Calculations on KFeAlH6 in P312 (element: Al, hole: whole) with r2SCAN, with a whole hole yield a first inflection of the Al K edge with a whole hole of 1560.7 eV, a first peak of the Al K edge with a whole hole of 1561.2 eV, a cross-section at the first peak of the Al K edge with a whole hole of 0.139 Mb and a tallest peak of the Al K edge with a whole hole of 1566.1 eV.